Computed values

Task: estimate the PET-OMat-S (machine-learned potential) result for YLiTe2 [I4_1/amd, #141].
Answer: lowest zone-centre optic mode frequency (negative when imaginary) 47.79 cm⁻¹